Computed values

At the rev-vdW-DF2 level, titanium trisulfide (space group P2_1/m, #11) shows an enthalpy of formation of -1.09 eV atom⁻¹. At the DFT (r2SCAN) level, Mg27PoSe26 (space group Fm-3m) shows an average volume per atom of 20.8 Å³ per atom.